First-principles data

DFT (PBEsol) gives CoCu [P4/mmm] (remark: doubtful: the cell and its end members may not have kept one structure) a mixing energy relative to Cu and Co in the Fm-3m structure of 175.8 meV/atom.
DFT (PBE) predicts that CuCo3 [No. 221] has a mixing energy relative to Cu and Co in the Fm-3m structure of 111.3 meV/atom, a Poisson's ratio from the Hill-averaged bulk and shear moduli of 0.308, a longitudinal sound speed in the polycrystalline material of 5.732 km s⁻¹, an aggregate shear-wave velocity V_S of 3.018 km s⁻¹ and a Debye characteristic temperature from elastic data of 449.2 K.